Calculated properties

Compound, Symmetry, Case, experiment, Method, Remark, Energy of formation [eV]
InGaF4, C2/c, "neutral F vacancy, site 8f at 0.11 0.37 0.92, F-rich", -, r2SCAN meta-GGA, -, 5.24
TiAl₂, I4₁/amd, "neutral titanium-site vacancy, μ_Ti at the Ti-rich limit", -, r2SCAN meta-GGA, -, 2.24
V3B4, Immm, "neutral V vacancy, site 2a at 0 0 0, V-rich", -, r2SCAN meta-GGA, -, 3.58
MgGeP₂, I-42d, "neutral magnesium-site vacancy, μ_Mg at the Mg-rich limit", -, r2SCAN meta-GGA, -, 4.26
BiInTe, Pnma, "neutral tellurium-site vacancy, μ_Te at the Te-rich limit", -, r2SCAN+rVV10, -, 2.24
Ba4Nb2O9, P63/m, "neutral O vacancy, site 6h at 0.47 0.04 0.25, O-rich", -, r2SCAN meta-GGA, -, 5.72
schreibersite (Fe₃P), -, "neutral iron-site vacancy, Wyckoff position 8g (0.01, 0.14, 0.25), Fe-rich limit", -, r2SCAN meta-GGA, -, 0.84
B2 MgRh, -, "neutral magnesium-site vacancy, μ_Mg at the Mg-rich limit", -, r2SCAN meta-GGA, ends as Rh on Mg's site beside a vacancy of Rh, 2.37
Ti, P6/mmm, "neutral Ti vacancy, site 2d at 1/3 2/3 0.5, Ti-rich", Ti (P63/mmc): vacancy formation energy = 1.27 eV, r2SCAN meta-GGA, -, 1.88
YCuO₃, Pbcm, "neutral yttrium-site vacancy, μ_Y at the Y-rich limit", -, r2SCAN meta-GGA, -, 14.59
PrFeGe₃, I4mm, "neutral praseodymium-site vacancy, μ_Pr at the Pr-rich limit", -, r2SCAN meta-GGA, -, 4.21
VO2, Pnma, "neutral O vacancy, site 4c at 0.45 0.25 0.58, O-rich", -, r2SCAN+U, -, 4.79